(11-20) hexagonal-diamond germanium surface, 4.0 Å film, hydrogen-capped
functional: SCAN
E_vac − E_VBM: 5.56 eV

Sb4Se3S3, 2D sheet
functional: DFT (LDA)
remark: doubtful
E_vac − E_VBM: 5.41 eV

zinc-blende CdTe (F-43m), (110) surface, 9.3 Å film
functional: DFT-PBEsol
E_vac − E_VBM: 5.27 eV
lab value: ionisation energy = 5.78 eV ((110) face, photothreshold)

(11-20) Li4AgCuSb2 surface (#160), 11.5 Å film
functional: vdW-DF-C09
E_vac − E_VBM: 3.50 eV

(001) ullmannite-type PdSbS surface, 12.5 Å film
functional: DFT-PBE
E_vac − E_VBM: 4.81 eV

Cs2SiF6 (Fm-3m), (110) surface, 12.5 Å film
functional: DFT (LDA)
E_vac − E_VBM: 8.00 eV

Cu2WS2Se2 (#42), 2D sheet, 2 layers
functional: DFT-PBE
remark: doubtful
E_vac − E_VBM: 4.99 eV

(100) Cd5S4Se surface (#44), 4.2 Å film
functional: DFT-PBEsol
E_vac − E_VBM: 5.89 eV

(100) ferroelectric orthorhombic zirconium(IV) oxide surface, 8.0 Å film
functional: DFT-PBE
E_vac − E_VBM: 7.13 eV

(001) CsGaS2-mC16 surface (#15), 13.8 Å film
functional: DFT-PBE
E_vac − E_VBM: 5.24 eV

(001) α-cristobalite germanium(IV) oxide surface, 9.1 Å film
functional: LAK
E_vac − E_VBM: 8.50 eV

ScSbSeTe2, 2D sheet
functional: DFT-PBE
remark: doubtful
E_vac − E_VBM: 5.65 eV

(100) GeSi2C2Sn surface (#119), 3.5 Å film
functional: DFT-PBEsol
E_vac − E_VBM: 3.83 eV

BiSbTe3 (#12), 2D sheet, 1 layer
functional: r2SCAN+D3(BJ)
E_vac − E_VBM: 5.26 eV

(10-10) PbSnS2 surface (#166), 7.1 Å film
functional: DFT-PBEsol
E_vac − E_VBM: 4.97 eV

TlAs, (110)-oriented slab, about 9 Å thick
functional: r2SCAN+D3(BJ)
E_vac − E_VBM: 4.88 eV

(0001) β-trisilicon tetranitride surface (#176), 4.4 Å film
functional: PW91
E_vac − E_VBM: 5.89 eV

(010) InGa4P5 surface (#8), 3.9 Å film
functional: optB88-vdW
E_vac − E_VBM: 5.80 eV

(11-20) GaAlN2 surface (#156), 6.3 Å film
functional: DFT (LDA)
E_vac − E_VBM: 6.14 eV

HgTiN2 (P3m1), (11-20) surface, 5.1 Å film
functional: DFT-HSE06
E_vac − E_VBM: 5.22 eV

BiSb3S2Te4, 2D sheet
functional: DFT-PBE
E_vac − E_VBM: 5.21 eV

(100) Zr4CAs4 surface (#139), 9.3 Å film
functional: DFT-PBEsol
E_vac − E_VBM: 4.49 eV

MoSeTe (#186), 2D sheet, 4 layers
functional: DFT (LDA)
remark: doubtful
E_vac − E_VBM: 5.52 eV

Sb2Te2Se, 2D sheet
functional: PBE+D3
E_vac − E_VBM: 5.03 eV

(001) anatase hafnium(IV) oxide surface, 7.8 Å film
functional: DFT-PBEsol
E_vac − E_VBM: 5.98 eV

WMoS2Se2 (#6), 2D sheet, 1 layer
functional: DFT (LDA)
E_vac − E_VBM: 5.74 eV

tetradymite-type Bi2Se2Te, 2D sheet, 1 layer
functional: RPBE+D3
E_vac − E_VBM: 5.91 eV

Ga2TeSe, 2D sheet
functional: SCAN
remark: doubtful
E_vac − E_VBM: 5.69 eV

tungsten(IV) telluride (WTe2) (#160), 2D sheet, 3 layers
functional: DFT-PBE
remark: doubtful
E_vac − E_VBM: 4.68 eV

(110) Ag3Br2I surface (#139), 11.6 Å film
functional: DFT-PBEsol
E_vac − E_VBM: 5.27 eV

InGaSe2 (#8), 2D sheet, 1 layer
functional: r2SCAN+rVV10
E_vac − E_VBM: 6.25 eV

InGaPSb (R3m), (11-20) surface, 6.4 Å film
functional: PBE+D3
E_vac − E_VBM: 4.92 eV